DFT results

Ni2PdPt2Ru (I-4m2, No. 119); HSE06 (remark: doubtful: it includes the strain energy of another functional's geometry); formation energy: -0.12 eV/atom
CuGdO3 (R-3c, No. 167); PBEsol; formation energy: -2.04 eV/atom
Al4Ca2Ga3Pd (P-4m2, No. 115); PET-OMat-S (machine-learned potential); formation energy: -0.44 eV/atom
Hf3Co2Li3 (P-62m); SevenNet-0 (machine-learned potential) (remark: doubtful: it relaxed to a cell whose proportions differ from the given one's by over 8%); formation energy: -0.05 eV/atom
GeMoSi2Ti4 (Cmcm, No. 63); r²SCAN; formation energy: -0.50 eV/atom
La2Fe4RhB4 (Fmmm); mBEEF (remark: doubtful: it includes the strain energy of another functional's geometry); formation energy: -0.33 eV/atom
BeMnS2 (I-42d); HSE06 (remark: doubtful: it includes the strain energy of another functional's geometry); formation energy: -1.14 eV/atom
Cu3Mo (P63/mmc, No. 194); optB88-vdW (remark: doubtful: it includes the strain energy of another functional's geometry); formation energy: 0.35 eV/atom
Al5Sr2Zn3 (P-4m2, No. 115); LAK (remark: doubtful: it includes the strain energy of another functional's geometry); formation energy: -0.26 eV/atom
Fe4Ga4N (I4/mmm, No. 139); HSE06 (remark: doubtful: it includes the strain energy of another functional's geometry); formation energy: 0.45 eV/atom
Pt3SSe2Te3 (P3m1, No. 156); PET-MAD-S 1.6 (machine-learned potential) (remark: doubtful: it includes the strain energy of another functional's geometry); formation energy: -0.41 eV/atom
Nb2W7 (P-3m1); SCAN (remark: doubtful: it includes the strain energy of another functional's geometry); formation energy: -0.03 eV/atom
B3W2 (Cmcm, No. 63); r²SCAN; formation energy: -0.19 eV/atom
CdCrRh2 (P4/mmm, No. 123); AM05; formation energy: -0.09 eV/atom
CaCu3InS4 (Ama2, No. 40); r²SCAN; formation energy: -0.83 eV/atom
PbSn2Ti3Zr3 (P-62m, No. 189); r2SCAN+SOC; formation energy: -0.43 eV/atom
AgAlGaNaO4 (C2, No. 5); SevenNet-l3i5 (machine-learned potential); formation energy: -1.88 eV/atom
C2TiV2 (Immm, No. 71); WC; formation energy: -0.74 eV/atom
C6H6FNO (P21, No. 4); LDA (remark: doubtful: it includes the strain energy of another functional's geometry); formation energy: -0.37 eV/atom
Au2FeGeSe4 (Pmn21, No. 31); PBEsol (remark: not the ground state); formation energy: -0.05 eV/atom
CdMg3S2Te2 (R3m, No. 160); r²SCAN; formation energy: -1.15 eV/atom
SO2Cl2 (Fdd2); r2SCAN+D3(BJ); formation energy: -0.89 eV/atom
AgHgRbTe2 (I-4m2, No. 119); r²SCAN; formation energy: -0.53 eV/atom
AlYZn2 (P63/mmc, No. 194); HSE06; formation energy: -0.39 eV/atom
Ir2Sc4Zn (R-3m, No. 166); r²SCAN; formation energy: -0.83 eV/atom
O3PdSr (P63/mmc, No. 194); SevenNet-0 (machine-learned potential); formation energy: -1.36 eV/atom
HgBe3S3Te (P3m1); LDA (remark: doubtful: it includes the strain energy of another functional's geometry); formation energy: -0.61 eV/atom
Mg3STe3Zn (R3m, No. 160); PET-OMat-S (machine-learned potential); formation energy: -0.86 eV/atom
Y3RuZn3Ge2 (P-62m); PBEsol; formation energy: -0.62 eV/atom
Al2SiSe (R-3m); MACE-MPA-0 (machine-learned potential); formation energy: -0.18 eV/atom
F4In2Pb (I4/mmm, No. 139); rev-vdW-DF2; formation energy: -2.08 eV/atom
Mg2Au2Ga (Fdd2); LDA; formation energy: -0.43 eV/atom